monoclinic hafnium(IV) oxide (P2_1/c), Si-Ti pair (Si_Hf–Ti_Hf), charge -1, spin 1/2, about C1 symmetry, nucleus: Hf with 7 O at 2.06 to 2.24 Å, 3.34 Å from the atom with the most spin by DD-PBE0 on HSE06 geometries (remark: hardly checked against measurements for such a metal; the isotropic part lacks core polarization) → ¹⁷⁷Hf Fermi contact hyperfine interaction 4.71 MHz, dipolar ¹⁷⁷Hf hyperfine coupling constant T (A∥ = a_iso + 2T) -0.15 MHz
low-cristobalite SiO2 (101) facet terminated by single silanols at 4.9/nm², C atom (in a molecule with no bond to the surface; bonded to O and 2 C; one of 4 alike) of intact adsorbed Pd(acac)2, coverage 0.61 per nm² by r²SCAN ΔSCF on r²SCAN+rVV10 geometries (remark: not checked against measurements) → core-level C 1s binding-energy shift (relative to C bonded to O and 2 C in gaseous Pd(acac)2) 0.61 eV, initial-state part of the C 1s shift (relative to C bonded to O and 2 C in gaseous Pd(acac)2) 1.18 eV, final-state (screening) part of the C 1s shift (relative to C bonded to O and 2 C in gaseous Pd(acac)2) -0.57 eV